Calculated properties

According to HSE06, the complex formed by O-site S and Hf-site Si in monoclinic HfO2 [#14] (remark: some electrons of S_O–Si_Hf(-2) may be the host's own; a level of S_O–Si_Hf may be missing; shallow levels aren't counted) has a lowest stable charge of -2 e.

At the HSE06 level, the complex formed by Al-site C and O-site F in alpha-Al2O3 [#167] (remark: C_Al–F_O(-4) can rearrange into a lower defect; C_Al–F_O(-4) has rearranged away from the named sites; C_Al–F_O(-4) may not be converged; C_Al–F_O can rearrange into a lower defect; shallow levels aren't counted) shows a lowest stable charge of -4 e.

According to HSE06, the complex formed by O-site C and K at an interstitial site in α-quartz SiO2 [#154] (remark: shallow levels aren't counted) has a lowest stable charge of -1 e.

At the HSE06 level, the complex formed by Zr-site Ge and Zr-site Sr in monoclinic ZrO2 [#14] (remark: shallow levels aren't counted) shows a lowest stable charge of -4 e.